cobalt boride (Co₃B₂) [No. 31] by r2SCAN meta-GGA (remark: the magnetic order is undecided) => largest atomic moment 2.08 μB, magnetisation 0.57 T, size of the spin polarisation at Fermi level 48 %, lead of parallel spins over the best other order 0.0 meV per magnetic atom
magnesium oxide (Mg₂O) [No. 225] by the learned potential PET-MAD, at its own relaxed structure and not DFT's => volume in a learned potential, at its own relaxed structure 15.05 Å³ per atom, formation energy in a learned potential, at its own relaxed structures -0.589 eV per atom, energy above rivals in a learned potential, at its own relaxed structures 1401 meV per atom